{"formula": "Hf0.74Al0.17Sc0.09O1.431N0.293 glass", "xc": "r2SCAN with HSE06's shift", "remark": "a learned potential made the glass", "calculated Tauc bandgap Eg [eV]": 4.226, "refractive index at 633 nm": 2.178}
{"formula": "Si0.82Al0.18O0.378N1.021 glass", "xc": "r2SCAN with HSE06's shift", "remark": "a learned potential made the glass", "calculated Tauc bandgap Eg [eV]": 4.892, "refractive index at 633 nm": 1.911}